DFT results

180° ferroelectric domain wall lying in the (11-20) plane of wurtzite ZnS, armchair domain wall between opposite polarities, +4% biaxial strain transverse to the polar axis by HSE06 on r2SCAN+rVV10 geometries (remark: not checked against measurements; small changes of the gap are unreliable) -> calculated band gap (of a single domain, on the supercell's k-mesh) 3.01 eV, calculated band gap (with the walls, on the supercell's k-mesh) 2.99 eV, valence band edge relative to a single domain's 0.03 eV, conduction band edge relative to a single domain's 0.01 eV
the reaction SiN(CH3)2* + H* → HN(CH3)2* + Si* on Si-terminated IrSi(011) (axes b < a < c) by r2SCAN+rVV10//rev-vdW-DF2 (remark: the same calculation in rev-vdW-DF2 missed its lab check) -> activation barrier from the separately adsorbed reactants 1.11 eV
isolated neutral Fe–Pt atom pair, lowest-energy electronic solution found by scalar-relativistic r2SCAN -> highest occupied orbital energy (0.7 Å apart) -4.67 eV, highest occupied orbital energy (0.8 Å apart) -4.51 eV, highest occupied orbital energy (0.9 Å apart) -4.45 eV, highest occupied orbital energy (1 Å apart) -4.34 eV, highest occupied orbital energy (1.1 Å apart) -4.15 eV, highest occupied orbital energy (1.2 Å apart) -4.05 eV
amorphous SiO2 bearing 4.1 silicon-bound CH3 groups per square nanometer, C atom (in C2H4O; bonded to 3 H and C) of reacted MeCHO (turned into C3H7O (with CH3 from the slab, on Si)), coverage 0.69 × 10¹⁴ cm⁻² by PBEsol ΔSCF on r2SCAN+rVV10 geometries (remark: not checked against measurements; one small patch, and a learned potential made the glass; other products may be lower) -> core-level C 1s binding-energy shift (relative to C bonded to 3 H and C in gaseous MeCHO) -1.90 eV
cyclo[C(CC)CHCHC(CO)CHCH]* on Ru(10-11) by optB88-vdW//rev-vdW-DF2 (remark: the same calculation in rev-vdW-DF2 missed its lab check) -> formation energy (against CH4(g), H2O(g) and H2(g)) 8.05 eV
Mo [Im-3m], P on Mo's site at the 1/2⟨111⟩ 71° mixed dislocation, Burgers vector 1/2⟨111⟩, line along ⟨111⟩, glide plane (110), one defect per 8.1 Å of line by PBEsol -> distance from P to its nearest atom (at the core) 2.37 Å, Löwdin charge of P (at the core) -0.11 e, distance of its best site from the core's centre 1.3 Å, excess Voronoi volume of its best site in the clean core -3.4 %
gas-phase ion-pair formation e⁻ + GaH2(NEtMe) → GaH(NEtMe)⁺ + H⁻ + e⁻ by B2GP-PLYP-D3(BJ)//ωB97X-D3(BJ) (remark: not checked against measurements) -> thermochemical threshold energy at 0 K 9.15 eV
single iridium adatom on suspended monolayer WSe2 (1H polytype) without defects by HSE06+rVV10 on r2SCAN+rVV10 geometries (remark: the same calculation in r2SCAN+rVV10 missed its lab check) -> binding energy (at its deepest site, against the free atom, positive if bound) 2.55 eV, energy relative to the free atom (at the transition state for passing through) -1.14 eV
second intermediate in the aqueous cleavage of the Si-F bond of SiF3-F by NH3, 3 further explicit waters, etchant at 1 mol/L, associative path; at this point: adduct by B3LYP-D4/C-PCM -> Si-F distance (bond to the leaving group) 1.662 Å, Si-O distance (new bond) 1.805 Å, angle between the new bond and the bond to the leaving group 177 degrees
reaction Co(tmeda)Cl2(g) + 3 SiH3N(CH3)2(g) → CoSi2(s) + tmeda(g) + 3 CH3NCH2(g) + SiCl2(g) + 6 H2(g), tmeda: tetramethylethylenediamine by RPBE//rev-vdW-DF2 (remark: this method missed its lab check, putting depositions too far uphill) -> electronic reaction energy 2.72 eV, reaction free energy with each gas at 1 bar (200 °C) -2.29 eV, reaction free energy with each gas at 1 bar (300 °C) -3.16 eV, reaction free energy with each gas at 1 bar (400 °C) -4.04 eV
Cu2O(100) with a bridging OH density of 5.6 nm⁻², as a model of the native oxide on Cu, HfCl4 adsorbed on a full inhibitor layer of butanethiol (bound by BuSH + OH* → C4H9S* + H2O; 5.6 per nm²), cell footprint 1.43 nm², gas pressure set to 10 Pa by transition-state theory on rev-vdW-DF2//r2SCAN+rVV10 (remark: not checked against measurements; with estimated vibrations) -> log10 of the equilibrium fractional coverage by the intact molecule, ignoring reactions (250 °C) -10.7
OH-terminated amorphous HfO2 (6.7 OH nm⁻²), HfCl4 adsorbed on a full inhibitor layer of acetic acid (bound by AcOH + OH* → C2H3O2* + H2O; 6.7 per nm²), less one molecule per cell,, surface cell area 1.19 nm² by ωB97M-V//r2SCAN+rVV10 (remark: not checked against measurements; one patch of a glass that a learned potential made) -> molecular adsorption energy (negative if bound) -1.81 eV
wurtzite Al0.67Sc0.33N with charge-compensating vacancies on 4.17% of cation sites and 4.17% of N sites, stress-free, Al30Sc16N46 SQS supercell, one configuration by r2SCAN+rVV10 (remark: the same calculation in HSE06 missed its lab check) -> calculated band gap (counting any defect levels) 1.98 eV
gas-phase electron-impact dissociative ionization Sn(SH)4 + e⁻ → SH⁺ + Sn(SH)3 + 2e⁻ by B2GP-PLYP-D3(BJ)//ωB97X-D3(BJ) (remark: not checked against measurements) -> thermochemical threshold energy at 0 K 13.13 eV
amorphous InGaZnO_x (In/Ga/Zn molar ratio 3/1/1), O atom (bonded to 3 In and 1 Zn; 3.77 Å from the defect) at an O vacancy (charge +2; the missing O was bonded to 3 In; nearest metals In at 2.2 Å, In at 2.2 Å, In at 2.7 Å, In at 3.4 Å and In at 3.6 Å) by LAK on r2SCAN geometries (remark: such values missed their lab check; a learned potential made the glass; includes a lasting rearrangement of the glass) -> quadrupole coupling C_Q of ¹⁷O -0.69 MHz
reaction InCl2(OH)(g) + e⁻ → InCl2⁺(g) + OH(g) + 2e⁻ by CCSD(T)//ωB97X-D3(BJ) (remark: not checked against measurements) -> thermochemical threshold energy at 0 K 11.68 eV
Hf0.5Zr0.5O2 (polar orthorhombic Pca2₁) doped with Al on 6.25% of the cation sublattice and charge-balanced by vacancies on 1.56% of O sites, (001) thin film under -3% biaxial strain, one quasirandom Hf15Zr15Al2O63 supercell by LDA (remark: not checked against measurements) -> lattice constant a 5.023 Å, lattice constant b 4.828 Å, lattice constant c 5.108 Å
HfZrO4 (HZO) [No. 7], nitrogen-fluorine pair (NO–FO), polar orthorhombic phase, Hf and Zr in alternate (001) planes, charge 0, on the O site with 2 Zr at 2.04 to 2.16 Å and 1 Hf at 2.13 Å and the O site with 2 Hf at 2.12 to 2.24 Å and 2 Zr at 2.15 to 2.26 Å, atom: F with 2 Zr at 2.12 to 2.33 Å, 1 Hf at 2.26 Å, 1 N at 2.53 Å and 3 O at 2.66 to 2.74 Å, part of the defect by PBEsol ΔSCF on r2SCAN geometries (remark: such values missed their lab check, which had only other elements) -> core-level F 1s binding-energy shift (relative to F on O's site at charge +1) -0.27 eV
Zr_Mo+V_Te defect complex in free-standing 2H-MoTe2 single layer by r2SCAN+rVV10 (remark: not checked against measurements) -> formation energy when neutral (from hcp Zr, bcc Mo and solid Te) 1.20 eV
α-PbO2-type SnO2, stress-free, space group Pbcn by r2SCAN+rVV10 (remark: not checked against measurements; the α-PbO2-type cell's phonons weren't tested) -> shortest lattice constant 4.722 Å, middle lattice constant 5.230 Å, longest lattice constant 5.732 Å, volume per formula unit 35.39 Å³, largest displacement from an ideal site 0.08 Å
beta-ZrF4 (-111), ligand transfer F* + SiCl4 → Cl* + SiFCl3, which hands Cl to a top Zr atom (originally bonded to 6 F), 1.80 nm² supercell by r2SCAN+rVV10 (remark: not checked against measurements) -> adsorption energy before reaction (negative if bound) -0.55 eV, reaction energy (from the separated reactants to the separated products) -0.27 eV, reaction energy (from the separated reactants to the adsorbed products, before desorption) -0.68 eV, desorption energy of the gaseous product 0.41 eV
interstitial H atom near the interface of a GeO2 layer on Ge(001), 6.3 Å into the Ge from interface 1, bonded to 2 Ge at charge +1, bonded to 1 Ge at charge -1, Fermi level at the VBM of Ge, against H2 molecules by HSE06 (remark: one site in one model; not checked against measurements) -> formation energy (charge +1) 1.27 eV, formation energy (charge 0) 1.79 eV
diamond-cubic germanium [No. 227], substitutional tellurium dopant (TeGe), defect charge +2, carrier-phonon scattering not included by PBEsol (partly with r2SCAN force constants) + T-matrix and Boltzmann transport (remark: the same calculation in r2SCAN missed its lab check on dopants that give free carriers; from a small supercell, whose images affect the defect strongly; the host's gap nearly or wholly closes in this functional) -> threshold defect concentration (lowering the lattice thermal conductivity at 300 K by 10%) 2.5e+19 cm⁻³, threshold defect concentration (lowering the lattice thermal conductivity at 300 K by 50%) 4.6e+20 cm⁻³
isolated slab with 8 metal-atom layers built from bulk ferroelectric Pca21 ZrO2 in the (101) orientation, polar c direction, ε∥ = -3% (biaxial), each 35 Å² cell carrying 1 extra OH⁻ on its positive surface and 1 extra H⁺ on its negative surface by r2SCAN+rVV10 (remark: not checked against measurements; sensitive to the arrangement of H; the k-mesh can miss a band edge) -> ionisation energy (polarization's positive face) 6.04 eV, ionisation energy (polarization's negative face) 6.11 eV, electron affinity (polarization's positive face) 2.18 eV, electron affinity (polarization's negative face) 2.25 eV, calculated band gap (counting any surface states) 3.86 eV
β-silicon nitride [No. 176], carbon-carbon pair (CSi–CN), charge -1, on the N site with 3 Si at 1.73 to 1.74 Å, atom: C with 1 C at 1.37 Å and 2 Si at 1.81 Å, part of the defect by PBEsol ΔSCF on r2SCAN geometries (remark: such values missed their lab check) -> core-level C 1s binding-energy shift (relative to C on Si's site at charge 0) -7.01 eV
cluster of 5 Ta atoms on a WS2 monolayer, lowest-energy structure found, unreacted with the surface by r2SCAN+rVV10 (remark: this method missed its lab check) -> binding energy per atom against isolated adatoms (positive if bound) 2.91 eV, energy per atom relative to the bulk metal 3.05 eV, binding energy per atom against free atoms (positive if bound) 5.26 eV
the gas-phase reaction [InCl2(OEt)]2 → 2 InCl2(OEt) by r2SCAN-D4//PBE0-D3(BJ) (remark: not checked against measurements) -> dissociation enthalpy at 298 K 236.6 kJ/mol
adsorbate-free Si(001)-(2x1), band of the Si-H stretch of SiH bonded to three Si (one mode per cell) at the reacting site after the step SnH4(g) → SnH3* + H* (at the two atoms of one dimer (bare Si and bare Si)), 2.4 nm² surface cell by rev-vdW-DF2 (remark: the product may have lower forms) -> harmonic wavenumber 2078 cm-1
gas-phase ligand exchange Al(CH3CH(CH3)O)(CH3)2 + BH3 → AlH(CH3CH(CH3)O)(CH3) + BH2CH3 by PW6B95-D3(BJ)//ωB97X-D3(BJ) (remark: not checked against measurements) -> reaction enthalpy at 298 K -13.3 kJ/mol
wurtzite GaN with Zn on 16.7% of the cation sites and Ti on 16.7% of the cation sites, (0001) film at -2% biaxial strain, one quasi-random Ga32Zn8Ti8N48 cell, single domain by r2SCAN+rVV10 (remark: this method missed its lab check) -> piezoelectric constant d33,f of a clamped film (along its normal) 1.61 pm/V
Si-terminated TiSi(210) (lattice constants b < c < a) with adsorbed SiBrI3 by rev-vdW-DF2 (remark: this method missed its lab check; an adsorbate has partly split; some starts fell apart, so it may be short-lived) -> adsorption energy (negative if bound) -2.39 eV, formation energy (against HBr(g), SiH4(g), HI(g) and H2(g)) -5.13 eV
H-terminated Si(001)-(2×1) apart from the reaction site, with one subsurface As atom directly below the reaction site, reaction Cl* + H* → HCl(g) (recombinative desorption) at the two atoms of one dimer (Si-Cl and Si-H), 2.36 nm² supercell by transition-state theory on rev-vdW-DF2//r2SCAN+rVV10 (remark: r2SCAN+rVV10 missed its lab check on barriers) -> log10 of the rate constant of crossing the barrier in s⁻¹ (400 °C) -0.4, log10 of the rate constant of crossing the barrier in s⁻¹ (600 °C) 2.9, log10 of the rate constant of crossing the barrier in s⁻¹ (800 °C) 4.9, log10 of the rate constant of crossing the barrier in s⁻¹ (1000 °C) 6.3